β-silicon nitride [P63/m], Y incorporated on the Si sublattice (Y_{Si}), 1×10²⁰ cm⁻³ of defects in the -1 charge state, neglecting phonon-carrier scattering; HSE06 (partly with r2SCAN force constants) + T-matrix and Boltzmann transport (remark: the same calculation in r2SCAN missed its lab check on dopants that give free carriers; this method makes the pure crystal's conductivity far too high); mean phonon-defect scattering rate from the mass change alone (2 THz): 0.72 ns⁻¹; mean phonon-defect scattering rate from the mass change alone (3 THz): 6.2 ns⁻¹; mean phonon-defect scattering rate from the mass change alone (4 THz): 21 ns⁻¹; mean phonon-defect scattering rate from the mass change alone (6 THz): 140 ns⁻¹; mean phonon-defect scattering rate from the mass change alone (8 THz): 87 ns⁻¹; mean phonon-defect scattering rate from the mass change alone (12 THz): 59 ns⁻¹
amorphous In-Ga-Zn oxide (In:Ga:Zn = 1:2:1), O atom (bonded to 3 Ga; 3.56 Å from the defect) at interstitial H (charge -1; as H on metal; nearest metals Ga at 1.6 Å, Zn at 2.1 Å, Ga at 2.7 Å, Ga at 3.1 Å and Ga at 3.2 Å); HSE06 on r2SCAN geometries (remark: such values missed their lab check; a learned potential made the glass; usually not the lowest form at this charge; includes a lasting rearrangement of the glass); quadrupole coupling C_Q of ¹⁷O: 5.51 MHz
an adlayer of SiF on Si-terminated NiSi2(111), 1.15 nm² cell; optB88-vdW//rev-vdW-DF2 (remark: not checked against measurements; lies above a mixture of thinner and denser layers in rev-vdW-DF2); mean formation energy per adsorbate (2.6 per nm², against HF(g), SiH4(g) and H2(g)): -1.35 eV
gas-phase reaction Ti(hmds)(OMe)3 → Ti(OMe)3 + hmds, hmds: bis(trimethylsilyl)amido; a collision-limit estimate on r2SCAN-D4//PBE0-D3(BJ) (remark: not checked against measurements); log10 of an upper bound on the high-pressure rate constant in s⁻¹ (200 °C): -18.1; log10 of an upper bound on the high-pressure rate constant in s⁻¹ (300 °C): -10.9; log10 of an upper bound on the high-pressure rate constant in s⁻¹ (400 °C): -5.9
gallium(III) nitride (GaN) [P63mc], interstitial Cu at the inversion domain boundary of the type IDB* on (10-10), in the q = +1 charge state; HSE06 on r2SCAN geometries (remark: not checked against measurements); segregation energy (on the lowest site in the fault, negative if bound): -0.944 eV
WClBr4⁺ → WBr4⁺ + Cl (gas phase); ωB97M-V//ωB97X-D3(BJ) (remark: not checked against measurements; far from the other functionals); dissociation energy at 0 K: 1.96 eV
4H-silicon carbide [P63mc], As incorporated on the Si sublattice (As_{Si}), 4H polytype, charge +1, on the Si site with 4 C at 1.88 to 1.89 Å, atom: Si with 4 C at 1.87 to 1.90 Å, 3.1 Å from the defect; PBEsol ΔSCF on r2SCAN geometries (remark: such values missed their lab check; the frozen core may make Si's shifts 10 to 20% too large); core-level Si 2p binding-energy shift (relative to the same site in the perfect crystal): 0.44 eV; core-level Si 2p binding-energy shift (relative to the mean over Si's sites in the perfect crystal): 0.42 eV
gas-phase electron-impact dissociative ionization RuBr(CO)2 + e⁻ → Br⁺ + Ru(CO)2 + 2e⁻; PBE0-D3(BJ)//ωB97X-D3(BJ) (remark: not checked against measurements); thermochemical threshold energy at 0 K: 15.26 eV
indium gallium zinc oxide (ZnInGaO4) [R3m], As incorporated on the In sublattice (As_{In}), modeled as ordered, 1 x 10^20 defects per cm^3 of charge +2, ignoring phonon scattering by free carriers, mean over all directions; HSE06 (partly with r2SCAN force constants) + T-matrix and Boltzmann transport (remark: the same calculation in r2SCAN missed its lab check on dopants that give free carriers; the real, disordered material conducts heat much less well); lattice thermal conductivity at 300 K (with only the defect's mass change): 24.8 W/(m K)
Bi_2 cluster on the clean α-Al2O3(0001) surface, most stable horizontal arrangement; r2SCAN+rVV10 (remark: the flat form isn't level); shortest Bi-Bi distance within the cluster: 2.76 Å; shortest distance to a surface O atom: 2.32 Å; net Bader charge on the cluster: 0.04 e; net Hirshfeld spin moment on the cluster: 0.0 μB; adhesion energy against the free cluster frozen in this shape (positive if bound): 1.43 eV
reaction Hf(N(CH3)2)2(NH)* → Hf(N(CH3)2)2* + NH* on Hf/N-terminated HfN(100); r2SCAN+rVV10//rev-vdW-DF2 (remark: the same calculation in rev-vdW-DF2 missed its lab check; the program warned about an electronic state); activation barrier from the adsorbed reactant: 2.14 eV
anatase TiO2 (101) (bulk I41/amd, free-standing slab, 4 cation layers), cell: 2×1, cell area: 39 Å², HF uptake: 2 per face per cell; r2SCAN+rVV10 (remark: not checked against measurements); change from the bulk in the spacing between cation layers 1 and 2 (counted from the surface, mean of both faces): 0.5 %; change from the bulk in the spacing between cation layers 2 and 3 (counted from the surface, mean of both faces): 0.5 %
gas-phase reaction [BaMe2]2 → 2 BaMe2; a collision-limit estimate on PBE0-D3(BJ) (remark: not checked against measurements); log10 of an upper bound on the high-pressure rate constant in s⁻¹ (200 °C): -1.0; log10 of an upper bound on the high-pressure rate constant in s⁻¹ (300 °C): 2.7; log10 of an upper bound on the high-pressure rate constant in s⁻¹ (400 °C): 5.2
Si(100)-(2×1) slab with one OH at the same end of every dimer in a row and one H at the opposite end, intact adsorbed HfCl4, adsorption density 0.85 nm⁻²; r2SCAN on r2SCAN+rVV10 geometries; shift of the vacuum level by the adsorbate (relative to the adsorbate-free surface): 1.25 eV
CaAg2Ge2 [I4/mmm]; PBEsol + Boltzmann transport (remark: the same calculation in r2SCAN missed its lab check); phonon-limited resistivity at 373 K (along a): 17.0 μΩ cm; phonon-limited resistivity at 373 K (along c): 9.67 μΩ cm; phonon-limited resistivity at 373 K (averaged over directions): 13.6 μΩ cm
the reaction Ru(cymene)(chd)(g) → Ru(s) + cyclo[C(C(CH2)(CH3))CHCHC(CH3)CHCH](g) + C6H6(g) + 2 H2(g), chd: 1,3-cyclohexadiene, cymene: p-cymene; ωB97M-V with measured sublimation enthalpies (remark: this method missed its lab check); reaction enthalpy at 298 K: -0.01 eV
the reaction CHOH* → CH* + OH* on Cu(111); RPBE//rev-vdW-DF2; activation barrier from the adsorbed reactant: 1.18 eV
CH3NC(CH3)NCH2* + O* → CH3NC(CH3)NCH* + OH* on Rh(111); RPBE//rev-vdW-DF2; activation barrier from the separately adsorbed reactants: 1.39 eV
amorphous HfO2 with 6.7 OH per 100 Å² of surface, reaction [C6H6N]* + HfCp2Cl2 → Cl* + [C6H6N]Hf(C5H5)2Cl (HfCp2Cl2 = dichlorobis(cyclopentadienyl)hafnium) at a full inhibitor layer of aniline (bound by aniline + OH* → C6H6N* + H2O; 4.2 per nm²), less one molecule per cell,, cell footprint 1.19 nm², gas pressure set to 10 Pa; transition-state theory on r2SCAN+rVV10 (remark: not checked against measurements; from a constrained structure, not a true saddle; one patch of a glass that a learned potential made; with estimated vibrations); log10 of the net rate per site in s⁻¹, ignoring competing reactions (150 °C): -16.2; log10 of the net rate per site in s⁻¹, ignoring competing reactions (250 °C): -13.2; log10 of the net rate per site in s⁻¹, ignoring competing reactions (350 °C): -11.1
the gas-phase dissociative electron attachment e⁻ + SnMeCl → SnMe + Cl⁻; B2GP-PLYP-D3(BJ)//ωB97X-D3(BJ) (remark: not checked against measurements); thermochemical threshold energy at 0 K: 0.46 eV
gaseous In(vinyl), name: vinylindium; ωB97M-V//ωB97X-D3(BJ); In 5p share of the extra electron's orbital in the relaxed anion: 96 %; root-mean-square radius of the extra electron's orbital in the relaxed anion: 3.0 Å
Al–H bond cleavage in AlH(N(CH3)3)* to form Al(N(CH3)3)* and H* on Ir(111); harmonic transition-state theory on r2SCAN+rVV10//rev-vdW-DF2 (remark: the same calculation in rev-vdW-DF2 missed its lab check on barriers); log10 of the backward rate constant in s⁻¹ (300 °C, per site at unit coverages): 12.2
cobalt disilicide (CoSi2) [Fm-3m], free-standing 0.61 nm thick (111) film, 6-atomic-layer slab, Si-terminated on both sides, unrelaxed spacing of 0.77 Å to the subsurface Co layer, ordered H adlayer (8.2 atoms/nm²) on the top surface, T = 300 K, transport along [10-1], projected onto atomic spheres; r2SCAN; share of the ballistic conductance (layer 6 from the top, Si): 7.8 %
bare TiN(100), 1,2,4-triazole adsorbed, 1.16 nm² cell; r2SCAN+rVV10; shortest distance from the molecule's N to the surface's Ti: 2.24 Å; shortest distance from the molecule's H to the surface's N: 2.14 Å; net Bader charge of the adsorbed molecule: -0.03 e
gas-phase silylation reaction MoO2Cl2 + SiH2Cl2 → MoO2(SiHCl2)Cl + HCl; CCSD(T)//ωB97X-D3(BJ) (remark: not checked against measurements; a species has a lower, rearranged form); reaction enthalpy at 298 K: 113.6 kJ/mol
MeNH2 adsorbed on bare Mo(110), molecular adsorption, coverage 0.89 nm⁻²; r2SCAN+rVV10; deformation energy of the surface: 0.10 eV; deformation energy of the adsorbate: 0.02 eV; interaction energy of the deformed adsorbate and surface: -1.52 eV; nonlocal dispersion term of the adsorption energy: -0.26 eV
Sr-doped polar orthorhombic ZrO2 (Pca2₁) with Sr on 3.12% of cation sites and charge-compensating vacancies on 1.56% of O sites, (001) thin film, -2% epitaxial strain, one Zr31SrO63 SQS supercell, lowest unconstrained path found for ferroelectric switching of 32 f.u.; LDA (remark: not checked against measurements; the path passes a structure below both polar states); switching barrier: 26.9 meV per formula unit
amorphous SiO2 with 4.1 OH per 100 Å² of surface, H2 adsorbed on a full inhibitor layer of bis(dimethylamino)dimethylsilane (bound by SiMe2(NMe2)2 + H* → SiC4H12N* + C2H7N; 2.1 per nm²), cell footprint 1.45 nm², gas pressure set to 10 Pa; transition-state theory on rev-vdW-DF2//r2SCAN+rVV10 (remark: r2SCAN+rVV10 missed its lab check on layers' densities and losses; one patch of a glass that a learned potential made; the slab has a lower form); log10 of the equilibrium fractional coverage by the intact molecule, ignoring reactions (250 °C): -8.5
gallium(III) arsenide (GaAs), Ir interstitial (Ir_{i}), spin state with total moment 1 μB for defect charge +2 and 2 μB for defect charge +1; HSE06 + one-dimensional multiphonon theory (remark: the spin is unsure; from an extrapolated curve; such values missed their lab check badly, and real capture can be far faster); direct multiphonon capture cross-section at 300 K (hole capture at charge +1): 2.3e-15 cm²; direct multiphonon capture cross-section at 150 K (hole capture at charge +1): 1.5e-15 cm²; direct multiphonon capture cross-section at 450 K (hole capture at charge +1): 2.5e-15 cm²; direct multiphonon capture coefficient at 300 K (hole capture at charge +1): 3.6e-08 cm³/s; activation energy of the capture cross-section near 300 K (hole capture at charge +1): 0.01 eV
gas-phase dissociation 2-C5F8⁺ → C2F5⁺ + CF3CC, parent molecule: octafluoro-2-pentyne; ωB97M-V//ωB97X-D3(BJ) (remark: not checked against measurements); dissociation energy at 0 K: 2.84 eV
amorphous In-Zn oxide (In:Zn = 1:3), O atom (neighbours Zn at 1.98 Å (which has 4 O), In at 2.10 Å (5 O), In at 2.13 Å (5 O), In at 2.40 Å (6 O)), defect-free, quenched sample 1, 1 eV broadening, energy scale calibrated to ZnO's measured peak; LAK with a full core hole on r2SCAN geometries (remark: not checked against measurements; a learned potential made the glass); peak cross-section of the O K-edge absorption (the only peak): 1.27 Mb
C [Fd-3m], Cr migration by the interstitial mechanism, path: the lowest for long-range travel, charge 0; HSE06; migration barrier: 3.10 eV